* baddeleyite-type hafnium(IV) oxide, Ru_Hf center, charge 0, spin 1, about C1 symmetry, nucleus: O with 3 Hf at 2.08 to 2.14 Å, 2.68 Å from the atom with the most spin: hybrid DFT (HSE06) ¹⁷O Fermi contact term -10.2 MHz, axial component of the ¹⁷O hyperfine tensor, (A∥ − A_iso)/2 -3.81 MHz, electric quadrupole interaction constant eQV_zz/h of O-17 1.44 MHz, nuclear quadrupole coupling asymmetry η 0.47, local spin population from Voronoi analysis 0.045 electrons, s contribution to the site's PAW-sphere spin magnetisation 0.003 electrons
* a-InGaZnO (In:Ga:Zn = 1:1:4), O atom (bonded to 1 In and 3 Zn at 1.94 to 2.13 Å), quenched structure 4, no defects: DFT (r2SCAN) (remark: such values missed their lab check; a learned potential made the glass) ¹⁷O quadrupole coupling constant (C_Q) -3.26 MHz, asymmetry parameter of the nuclear quadrupole interaction 0.84
* adsorbate-free W (110) facet, surface W atom (bonded to 10 W, and to 2 O of the adsorbate; 0.1 Å above the adsorbate-free surface's top heavy atom) beside reacted O2 (split into 2 × O (on W)), surface coverage 0.88 nm⁻²: PBEsol ΔSCF on r2SCAN+rVV10 geometries (remark: its lab check passed, but had no case like this; other products may be lower) BE(W 4f7/2) relative to the Fermi edge with single-line experimental calibration 31.61 eV, tungsten 4f7/2 core-electron binding energy shift (ΔCEBE) from the same level in the substrate 0.22 eV
* aqueous reaction H7FO12Si8 (SMILES F[Si]12O[SiH]3O[SiH]4O[SiH]5O[SiH](O3)O[SiH](O[SiH](O5)O[SiH](O4)O1)O2) + H3PO4 → H10FO16PSi8 (SMILES O=P(O)(O)O[Si]1(F)O[SiH]2O[SiH]3O[SiH](O)O[SiH]4O[SiH](O3)O[SiH](O2)O[SiH](O4)O1), 1 M undissociated species in pure water, implicit solvent only: r2SCAN-D4/SMD//B3LYP-D4 (remark: checked against only a few measurements) reaction Gibbs energy Δ_rG at 25 °C 24.6 kJ mol⁻¹
* the gas-phase dissociative ionization e⁻ + MnI(CO)2 → Mn(CO)2 + I⁺ + 2 e⁻: r2SCAN-D4//ωB97X-D3(BJ) (remark: not checked against measurements; includes a large, rough spin-orbit shift) thermochemical reaction threshold ΔE(0 K) 12.97 eV
* cuprite (red copper oxide), Mg_Cu center: hybrid DFT (HSE06) nearest-neighbour Mg–O distance, charge state +1 1.88 angstrom, magnesium displacement from the lattice site in the +1 charge state 0.01 angstrom, nearest-neighbour Mg–O distance, charge state 0 1.90 angstrom, magnesium displacement from the lattice site in the 0 charge state 0.01 angstrom
* NH2/H-terminated Si(100)-(2×1) (one of each per dimer, all NH2 on the same side of the dimer row), band of the wag of NH2 bonded to Si (mixed with the Si-N stretch of NH2 bonded to Si; 4 modes per cell), in-plane cell area of 1.2 nm²: DFT (PBEsol) harmonic vibrational frequency (intensity-weighted average) 521 cm-1
* amorphous SiN:H network in which H makes up 20% of the atoms (Si44N62H26 cell), one Xe atom: transition-state theory on PBE0-D3(BJ) on r2SCAN+rVV10 geometries (remark: not checked against measurements; the glass is a bond-switching model; uncertain by an order of magnitude or more; a real film may be far more permeable) log10 permeability in mol/(m s Pa) at 25 °C (dilute-gas limit, median of 5 cells) -106.5, log10 permeability in mol/(m s Pa) at 200 °C (dilute-gas limit, median of 5 cells) -72.6, log10 permeability in mol/(m s Pa) at 400 °C (dilute-gas limit, median of 5 cells) -55.4
* a 2-atom Co cluster on bare TiN(100), lowest form found, unreacted with the surface: r2SCAN+rVV10 (remark: this method missed its lab check) energy per atom to break the cluster up completely into isolated adatoms on the surface 0.56 eV, adatom detachment energy (one atom, final state an isolated adatom) 1.12 eV, mean adsorption energy per atom relative to free atoms (positive = exothermic) 2.89 eV
* reaction H2O* + Cl* → HCl* + OH* on Al-terminated Al3Ti(110): harmonic transition-state theory on RPBE//rev-vdW-DF2 log10 of the reverse rate constant in s⁻¹ at 300 °C, per site at unit coverages 9.5
* amorphous InGaZnO4 of low density (5.24 g/cm³), In atom (bonded to 5 O at 2.09 to 2.35 Å), defect-free, quenched sample 7: DFT (r2SCAN) (remark: such values missed their lab check, which had only other elements; a learned potential made the glass; the sign means little, as η is near 1) ¹¹⁵In quadrupolar coupling constant C_Q -228 MHz, asymmetry parameter of the nuclear quadrupole interaction 0.98
* gallium mononitride, migration of the magnesium interstitial, path: the lowest for long-range travel, charge +2: hybrid DFT (HSE06) (remark: a rival form or path lies close; not checked against measurements) lowest eigenvalue of the saddle-point elastic dipole tensor relative to the orientation-averaged ground state (positive for lattice expansion) 1.3 eV, intermediate principal value of the saddle-point elastic dipole tensor relative to the orientation-averaged ground state (positive = expansive) 9.1 eV, ΔP_max, largest principal elastic dipole of the transition state after subtracting the orientation-averaged ground-state dipole (positive for dilatation of the crystal) 9.1 eV
* bare GaAs(110), surface As atom (bonded to 3 Ga, and to Mo of the adsorbate; 0.3 Å below the adsorbate-free surface's top heavy atom) beside the adsorbed product of the step MoO2Cl2 → MoO2Cl* + Cl*, coverage 0.74 per nm²: HSE06 ΔSCF on r2SCAN+rVV10 geometries (remark: its lab check passed, but had no case like this; its calibration, in a metal, may not carry over; the product may have lower forms) binding energy E_b of the arsenic 3d5/2 level with respect to the vacuum level of the surface without adsorbates (calibrated to one measured line) 46.36 eV
* IrF2 + H → IrF + HF reaction with all species adsorbed on Ir(211): RPBE//rev-vdW-DF2 E_TS − E_IS, with the reactants adsorbed separately as the initial state 0.64 eV
* a-InGaZnO (In:Ga:Zn = 2:1:1), O atom (bonded to 2 In, 1 Ga and 1 Zn; 2.89 Å from the defect) at an O vacancy holding one H (charge -1; as H on metal; the missing O was bonded to 1 In and 2 Ga; nearest metals Ga at 1.8 Å, In at 2.1 Å, Ga at 2.7 Å, In at 3.2 Å and Zn at 3.3 Å): HSE06 on r2SCAN geometries (remark: such values missed their lab check; a learned potential made the glass; it may ionize in a larger cell; metals trap two of the electrons, and in HSE06 such forms are almost never as stable as charge +1; includes a lasting rearrangement of the glass) ¹⁷O quadrupole coupling constant (C_Q) -2.32 MHz
* amorphous Ta2O5 with 4.7 OH per 100 Å² of surface, reaction O-H* + Ru(EtCp)2 → O-Ru(EtCp)* + EtCpH (Ru(EtCp)2 = bis(ethylcyclopentadienyl)ruthenium) at a full inhibitor layer of acetylacetone (enol) (bound by Hacac + OH* → C5H7O2* + H2O; 3.1 per nm²), 1.27 nm² slab cell, gas phase at 10 Pa: transition-state theory on rev-vdW-DF2//r2SCAN+rVV10 (remark: not checked against measurements; no saddle was found; one patch of a glass that a learned potential made; the products lie above the transition state; the slab has a lower form; with estimated vibrations) log10 of the reaction probability at 250 °C -17.6
* polar orthorhombic ZrO2 containing Ge on 3.12% of cation sites and uncompensated V_O on 3.12% of O sites, stress-free, Zr31GeO62 SQS supercell, one configuration: hybrid DFT (HSE06) (remark: not checked against measurements) calculated energy band gap (counting any defect levels) 2.64 eV
* gaseous MoO2Cl(NH2), name: amidochlorodioxomolybdenum: CCSD(T)//ωB97X-D3(BJ) (remark: not checked against measurements) vertical IP 10.85 eV, adiabatic ionization energy 10.31 eV, EA (vertical) 0.67 eV
* SiH4* → SiH3* + H* on F-precovered, Si-terminated tetragonal MoSi2(112) (14.5 F/nm²), in-plane cell area 1.24 nm²: r2SCAN+rVV10//rev-vdW-DF2 (remark: the same calculation in rev-vdW-DF2 missed its lab check on clean surfaces' barriers; the surface itself rearranges; the layer rearranges into a higher form than its reference, and a lower one may exist; an adsorbed state may be short-lived; the layer has a lower arrangement that the search missed; the barrier may be too high, as the path starts above the reactants' lowest state; the saddle has no imaginary mode on a rigid slab; may include a further rebuilding of the surface) transition-state energy relative to the separately adsorbed products 1.07 eV
* bare (0001) face of ruthenium, HfI4 adsorbed on a full inhibitor layer of pyridine (bound by pyridine → pyridine*; 2.5 per nm²), A = 1.57 nm² per cell: transition-state theory on rev-vdW-DF2//r2SCAN+rVV10 (remark: not checked against measurements; with estimated vibrations) log10 of the rate coefficient for molecular desorption in s⁻¹ at 150 °C 12.2
* Si substitutional for Al at the θ-CuAl2 (211) twin boundary, areal solute density 1/0.74 nm⁻²: DFT (r2SCAN) (remark: not checked against measurements) solute binding energy at the most stable site relative to a substitutional site in bulk CuAl2, negative if bound -0.09 eV
* gaseous PtO2⁻, doublet, anion of: platinum dioxide: ωB97X-D3(BJ) Hirshfeld partial charge on platinum 0.01 e, q_Hirshfeld per O atom -0.51 e, Hirshfeld N_α − N_β for the Pt atom 0.46, per-atom O Hirshfeld spin population 0.27
* zinc blende Al0.83Sc0.17N doped with 33.3% Ga on the cation sites, stress-free, Al24Ga16Sc8N48 SQS supercell, one configuration: r2SCAN+rVV10 effective coordination number (ECN) of N 3.9, d_mean(N), bond length 1.937 angstrom
* P-4m2 phase of Si3Ge with indium substituted for 6.25% of its germanium atoms (7.5×10²⁰ dopants per cm³), ordered-alloy model without spin-orbit coupling, periodic arrangement of neutral dopant atoms, undoped bulk r2SCAN cell dimensions: HSE06 on r2SCAN geometries (remark: this method missed its lab check) m*_opt (holes) 0.351 m₀, bare plasma energy 1.72 eV